Computed values

According to GGA-PBEsol, TiNiB (P-3m1) has a volume of 10.8 Å³ per atom.